Calculations on the lithium strontium antimonide Li₄SrSb₂ (R3̄m, rhombohedral) with DFT (r2SCAN) yield a formation energy of -0.9 eV/atom.
With r2SCAN+U+rVV10, we obtain for K2TlWBr8 (P-1) a formation energy of -1.0 eV/atom.
With r2SCAN+U, we obtain for SrZnCo(PO4)2 (P-1) a formation energy of -2.5 eV/atom.
With DFT (r2SCAN), we obtain for Na₈Si₇O₁₈ (R3̄m, rhombohedral) a formation energy of -2.7 eV/atom.
With DFT (r2SCAN), we obtain for the rubidium barium bismuth oxide RbBa₂BiO₅ (Immm, orthorhombic) a formation energy of -2.1 eV/atom.
With r2SCAN+rVV10, we obtain for Ra2VS4 (P21/m) a formation energy of -1.8 eV/atom.
With DFT (r2SCAN), we obtain for Ce4ZrO10 (R-3m) a formation energy of -3.7 eV/atom.
Calculations on Fe3Zn2 (P-1) with DFT (r2SCAN) yield a formation energy of 0.0 eV/atom.
With DFT (r2SCAN), we obtain for NiRu₂Pt intermetallic (Pmm2, orthorhombic) a formation energy of 0.0 eV/atom.
Calculations on Mg₅AgAu₂ intermetallic (Pbam, orthorhombic) with DFT (r2SCAN) yield a formation energy of -0.4 eV/atom.
With r2SCAN+rVV10, we obtain for La₄SBr₅ (C2/m, monoclinic) a formation energy of -2.1 eV/atom.
With DFT (r2SCAN), we obtain for the titanium niobium indium carbide Ti₂Nb₄In₃C₃ (C2/c, monoclinic) a formation energy of -0.6 eV/atom.
With r2SCAN+rVV10, we obtain for the cesium thulium scandium telluride Cs₃TmSc₂Te₆ (C2/m, monoclinic) a formation energy of -1.5 eV/atom.
Calculations on Sc₆CoZn₃ intermetallic (P2₁/m, monoclinic) with DFT (r2SCAN) yield a formation energy of -0.3 eV/atom.
Calculations on La₆P₃TeS₂ (C2/m, monoclinic) with r2SCAN+rVV10 yield a formation energy of -2.1 eV/atom.
Calculations on the silver indium chromium telluride AgInCr₄Te₈ (F4̄3m, cubic) with r2SCAN+rVV10 yield a formation energy of -0.4 eV/atom.
With DFT (r2SCAN), we obtain for Cu5Zn4In (P4/mmm) a formation energy of -0.1 eV/atom.
Calculations on La3ZnGa3Ge2 (P-62m) with DFT (r2SCAN) yield a formation energy of -0.7 eV/atom.
With DFT (r2SCAN), we obtain for HgThV2O8 (I-4m2) a formation energy of -2.6 eV/atom.
With DFT (r2SCAN), we obtain for the strontium copper sulfide Sr₂Cu₂S₃ (C2/m, monoclinic) a formation energy of -1.4 eV/atom.
Calculations on the silver copper fluoride Ag₂Cu₃F₁₀ (P1, triclinic) with r2SCAN+U yield a formation energy of -1.6 eV/atom.
With DFT (r2SCAN), we obtain for K₃Cr(O₂)₄ (I4̄2m, tetragonal) a formation energy of -1.3 eV/atom.
Calculations on Li3MnH7 (Cm) with DFT (r2SCAN) yield a formation energy of -0.2 eV/atom.
With DFT (r2SCAN), we obtain for the nickel platinum selenide NiPt₂Se₄ (Fd3̄m, cubic) a formation energy of -0.4 eV/atom.
With r2SCAN+U+rVV10, we obtain for the yttrium chromium chloride YCrCl₆ (C2, monoclinic) a formation energy of -2.0 eV/atom.
Calculations on LaRhPtAl5 (Imm2) with DFT (r2SCAN) yield a formation energy of -0.9 eV/atom.
With DFT (r2SCAN), we obtain for the strontium copper gallium germanide Sr₂Cu₃GaGe₄ (P4̄m2, tetragonal) a formation energy of -0.4 eV/atom.
With r2SCAN+rVV10, we obtain for the cesium platinum chloride Cs₂PtCl₄ (P4/mmm, tetragonal) a formation energy of -1.6 eV/atom.
With r2SCAN+rVV10, we obtain for WMo₂Te₄Se₂ (P3m1, trigonal) a formation energy of -0.3 eV/atom.
With r2SCAN+rVV10, we obtain for the yttrium platinum sulfide Y₈PtS₃ (P6₃mc, hexagonal) a formation energy of -1.3 eV/atom.
With DFT (r2SCAN), we obtain for MnPtZn₂ intermetallic (Fm3̄m, cubic) a formation energy of -0.5 eV/atom.
In the lab, Ag3Sn (ε, Pmmn) shows a formation enthalpy of -16.7 kJ/mol, or -0.0433 eV/atom (298 K, nominal composition Ag0.744Sn0.256, tin solution calorimetry). Calculations on Ag3Sn (Pmm2) with DFT (r2SCAN) yield a formation energy of 0.1 eV/atom.